Simulation summary

[r²SCAN] Ni3AgSb2Bi (Cm): average Sb-site bond length (5 nearest neighbors) = 2.577 Å